Computed values

When a (001)-oriented surface of Cs<sub>2</sub>WSe<sub>4</sub> (#62) is calculated with r2SCAN+rVV10, the ionization energy is 4.88 eV.